Crystal, Space group, System, Theory, Remark, Result
(201)-oriented Sn11Mg4Te16 surface, "P4/mmm, No. 123", -, r2SCAN+rVV10, -, surface formation energy 0.36 J/m²
TcGa7Si8O28, "P1, No. 1", -, r2SCAN, -, theoretical density 4.34 g/cc; energy above the lowest-energy combination of other phases 129 meV per atom; energy of cohesion 5.68 eV per atom
AgZn2InTe4, I-42m, (110) surface, r2SCAN+rVV10, -, surface formation energy 0.41 J/m²
Al3ScC3, "R3m, No. 160", -, r2SCAN, -, magnetization M 0.00 μ_B/atom
Ag4PbMg13In2Te20, I-4, -, r2SCAN+rVV10, -, shear modulus 13 GPa
(11-1)-oriented CuLa3O6 surface, "P2/m, No. 10", -, r2SCAN+U+rVV10, may be polar, surface formation energy 1.24 J/m²
YAgTe2, P-3m1, -, r2SCAN+rVV10, -, magnetization M 0.00 μ_B/atom
PtBi2O4, "P4/ncc, No. 130", -, r2SCAN, -, theoretical density 9.95 g/cc; energy above the lowest-energy combination of other phases 27 meV per atom; energy of cohesion 4.14 eV per atom; density of states at the Fermi level 0.15 per eV per atom
Au2TeCl6, "C2/m, No. 12", -, G0W0 from r2SCAN (with r2SCAN's spin-orbit coupling added), -, theoretical minimum direct band gap (G0W0+SOC) 3.25 eV; theoretical minimum direct gap minus fundamental gap from G0W0 with spin-orbit coupling 0.08 eV
TiHfO4, "P2/c, No. 13", interstitial H, "r2SCAN, against HSE06's band edges", -, donor level below the CBM 0.86 eV; energy of the defect's acceptor level (E_VBM = 0) 4.35 eV; depth of the defect's deepest level from the nearer band edge 0.86 eV; formation energy of H_i⁺ at the VBM relative to H2 gas -2.36 eV
TcNaO4, "Cmcm, No. 63", -, r2SCAN, -, magnetization M 0.00 μ_B/atom
(11-20)-oriented Os2Re3Ta4Lu surface, "R-3m, No. 166", -, r2SCAN, -, surface formation energy 3.02 J/m²
BiNi2O6P, "Cmcm, No. 63", -, r2SCAN+U, -, V/N 12.0 Å³/atom
Sr4ThO10, "I4/m, No. 87", -, HSE06, -, theoretical Eg 3.08 eV
Cd5Hg5Te2S8, "P21, No. 4", -, r2SCAN+rVV10, -, energy above the lowest-energy combination of other phases 33 meV per atom; energy of cohesion 2.46 eV per atom
Rh2SnTe, P21/c, (100) surface, r2SCAN, "on the second side of (100), next to Rh", r2SCAN E_act for H2_ads dissociation 0.00 eV; final-state energy for H2 dissociation onto adjacent sites (r2SCAN) -0.77 eV; r²SCAN transition state energy for dissociative chemisorption of H2 -0.14 eV